crystal	space group	system	theory	remark	near-Fermi-level density of states (DOS, window half-width ≈ 0.2 eV) [states/eV per atom]
Ir5 Mg1 W4	P4/mmm	(1 1 0) face, 5.9-Å-thick slab	r2SCAN	doubtful	0.720
Au2 Cu1 Sc3	P4/mmm	(1 1 0) face, 11.7-Å-thick slab	r2SCAN	-	0.713